First-principles data

With PBE+D3(BJ), we obtain for ordered Ta0.25Nb0.75S2 (#10) a min. S–1NN distance of 2.459 Å and a longest S bond length in the first coordination shell of 2.471 Å.
With DFT-PBE, we obtain for Cd7SSe2Te4 (#8) a min. S–1NN distance of 2.580 Å and a longest S bond length in the first coordination shell of 2.648 Å.
Calculations on SnRu2SeS2 (#7) with DFT-PBEsol yield a min. S–1NN distance of 2.255 Å and a longest S bond length in the first coordination shell of 2.541 Å.
With DFT-PBEsol, we obtain for V3Li3S5Se (#8) a min. S–1NN distance of 2.229 Å and a longest S bond length in the first coordination shell of 2.660 Å.
With DFT-PBE, we obtain for Ge3SSeTe (Cm) a min. S–1NN distance of 2.502 Å and a longest S bond length in the first coordination shell of 2.582 Å.
With DFT-PBE, we obtain for La4S5O (#8) a min. S–1NN distance of 2.789 Å and a longest S bond length in the first coordination shell of 3.428 Å.
With DFT-r2SCAN, we obtain for ordered GeS0.5Te0.5 (#8) a min. S–1NN distance of 2.437 Å and a longest S bond length in the first coordination shell of 2.544 Å.
With PBE+D3(BJ), we obtain for ordered HfS0.25Se1.5Te0.25 (#6) a min. S–1NN distance of 2.538 Å and a longest S bond length in the first coordination shell of 2.543 Å.
With PBE+D3(BJ), we obtain for ordered Mo0.25W0.75S1.5Se0.5 (#8) a min. S–1NN distance of 2.395 Å and a longest S bond length in the first coordination shell of 2.414 Å.